Calculated properties

compound & system & functional & remark & result \\
\hline
amorphous InGaZnO$_{4}$ cooled from the melt at 270 K/ps & In atom (bonded to 5 O at 2.04 to 2.25 Å), pristine, quenched model 1 & HSE06 on r²SCAN geometries & such values missed their lab check, which had only other elements; a learned potential made the glass & indium-115 quadrupolar coupling C_Q -247 MHz \\
methyl-terminated amorphous SiO$_{2}$ with residual OH (2.8 Si-CH$_{3}$ and 1.4 OH per nm²), a model of SiOCH & reaction C-H* + RuO4 → C-(RuO4·H)* at a full inhibitor layer of butyltrihydroxysilane (bound by Si(nBu)(OH)3 → SiC4H11O3* + H*; 2.8 per nm²), less one molecule per cell,, slab cell with a surface area of 1.45 nm² & r²SCAN+rVV10 & not checked against measurements; one patch of a glass that a learned potential made; the slab may have a lower form & ΔE‡ relative to the separated reactants 0.46 eV; ΔE‡ (from the adsorbed state) 1.29 eV; inhibitor-induced shift in transition-state energy (inhibited minus uninhibited surface, each at its best site) -0.32 eV; E(adsorbed products) − E(separated reactants) -1.22 eV \\